DFT results

formula & symmetry & case & theory & remark & result \\
\hline
orthorhombic V$_{2}$HfTa$_{2}$C$_{5}$ & Imm2 & - & DFT (PBEsol) & - & density of states within about 0.2 eV of the Fermi level 0.427 states/eV per atom \\
GeSb$_{2}$Se$_{4}$ & - & atomically thin sheet, in-plane strain ε$_{xx}$ = ε$_{yy}$ = +2.4% & rev-vdW-DF2 & - & calculated gap between filled and empty levels 0.000 eV \\
monoclinic ordered LiGaSe$_{1.5}$S$_{0.5}$ & Cm & - & DFT (PBEsol) & - & volume 22.2 Å³/atom \\
TlCl & Cmcm & Se substituting for Cl, 1 in 12 & DFT-LDA & doubtful: it includes the strain energy of another functional's geometry & substitution energy 2.68 eV \\
2H-AlN & - & neutral H in an interstitial position, 36-atom simulation cell, Al-rich chemical potentials & DFT (PBEsol) & - & formation energy 2.69 eV \\
orthorhombic TiIrO$_{4}$ & Cmmm & (100) face, 9.6 Å slab & vdW-DF-cx & - & surface energy 1.76 J/m2 \\
rhombohedral YBiI$_{6}$ & R3 & atomically thin sheet, layer count 2 & DFT-LDA & - & electron affinity 3.80 eV \\
monoclinic TiNbO$_{4}$ & Pc & - & DFT (PBE) & - & density of states within about 0.4 eV of the Fermi level 0.517 states/eV per atom \\